Computed values

CH3CNC* + O* → CH2CNC* + OH* on Ru(0001) by rev-vdW-DF2 (remark: not checked against measurements) -> reaction energy (each species adsorbed separately) 0.49 eV
the reaction cyclo[CH(O)CHCHCHCH]* → CHCHCHCH(CH)O* on Mo(111) by RPBE//rev-vdW-DF2 (remark: not checked against measurements) -> reaction energy (each species adsorbed separately) 0.21 eV